DFT results

Experiment gives Cu3Pt (Pm-3m) a = 3.682 Å (ordered Cu3Au type).
Q: What does DFT (PBEsol) give for Cu$_3$Pt (No. 221)?
A: The lattice constant a is 3.667 Å.